Computed values

## 4H-silicon carbide (No. 186), complex of a vanadium dopant on a Si site and a F dopant on a C site, 4H polytype, charge -1, spin 3/2, on the hexagonal site of Si and the quasi-cubic site of C, about Cs symmetry, nucleus: C with 3 Si at 1.84 Å and 1 V at 2.04 Å, 2.04 Å from the atom with the most spin
DFT-HSE06 results
¹³C hyperfine A-tensor eigenvalue closest to zero: -9.49 MHz
¹³C hyperfine principal value A<sub>2</sub> (intermediate in magnitude): -9.51 MHz
¹³C hyperfine tensor eigenvalue with the largest absolute value: -10.8 MHz
core spin-polarisation contribution to the ¹³C Fermi contact term: 1.38 MHz

## Si(110) covered with hydrogen except at the reacting site, band of the rock of CH3 bonded to Ga (mixed with the rock of CH3 bonded to Si; the highest in wavenumber of 3 such; one mode per cell) at the reacting site after the step Ga(CH3)3(g) → Ga(CH3)2* + CH3* (at two bonded surface atoms (bare Si and bare Si)), 1.3 nm² per periodic cell
DFT-PBEsol results
remark: not checked against measurements; the product may have lower forms
I<sub>IR</sub> per cell (E ⊥ surface): 3.3 km/mol

## adsorbate-free Rh(111) surface, ordered monolayer of the phosphonic acid C10H6F17O3P (R-PO(OH)2 → RPO3* + H2, R = 1H,1H,2H,2H-perfluorodecyl), coverage 2.3 molecules nm⁻², 1 per surface cell
optB88-vdW on rev-vdW-DF2 geometries results
remark: this kind of calculation missed its lab check; such changes were mostly too negative; noisy by about 0.05 eV
ΔΦ: 0.46 eV

## gallium on the aluminum site near the Al<sub>2</sub>O<sub>3</sub>/Al<sub>0.25</sub>Ga<sub>0.75</sub>N(0001) interface, a-Al<sub>2</sub>O<sub>3</sub>/Al<sub>0.25</sub>Ga<sub>0.75</sub>N(0001) Ga-face, interface 1, 1.7 Å into the a-Al<sub>2</sub>O<sub>3</sub>, site bonded to 5 O
DFT-HSE06 results
remark: one site in one model; one charge is only metastable; the glass itself may hold the carrier; this method missed its lab check; includes rebonding
mass-weighted structural difference between the equilibrium geometries in charge states 0 and -2: 7.2 amu^½ Å

## CH3I adsorbed on Al-terminated D023-ZrAl3(110)
detailed balance with unit sticking on optB88-vdW//rev-vdW-DF2 results
remark: the same calculation in rev-vdW-DF2 missed its lab check on binding energies
log10 k<sub>des</sub> (s⁻¹) at 200 °C: 9.7
log10 k<sub>des</sub> (s⁻¹) at 300 °C: 10.5
log10 k<sub>des</sub> (s⁻¹) at 400 °C: 11.0

## the reaction Co(CH2CHCH2)(CO)3* → Co(CH2CHCH)(CO)3* + H* on Co/Si-terminated CoSi(100) precovered with 14.1 Si per nm², 1.56 nm² cell
optB88-vdW//rev-vdW-DF2 results
remark: the same calculation in rev-vdW-DF2 missed its lab check on clean surfaces' barriers; the surface itself rearranges
E<sub>TS</sub> − E<sub>IS</sub>, with the adsorbed reactant as initial state: 1.01 eV

## interstitial O at the (112)[1-10] symmetric tilt grain boundary in C11b MoSi2, solute coverage 1.22 atoms/nm²
r²SCAN + Landauer transport results
remark: this method missed its lab check on pure metals' clean boundaries; may not be converged; sensitive to the cell, as the crystal has few channels
solute-induced increase in specific grain boundary resistance: -4.4 fΩ m²
area-normalized resistance: 10.5 fΩ m²
1 − T̄ (T̄ = mean electron transmission probability): 57.6 %
Landauer conductance divided by cross-sectional area: 0.05500 ×10¹⁵ S/m²

## cubic Zn<sub>4</sub>SeS<sub>3</sub> (No. 215), interstitial Pt, ordered alloy, under the most favorable growth conditions for the defect, Δμ_Pt = -0.2 eV relative to the elemental phase
r²SCAN with HSE06 band edges results
remark: a lower state may be missing; an unsure finite-size correction; not checked against measurements
formation energy in the +3 charge state with the Fermi level at the valence band maximum: 1.69 eV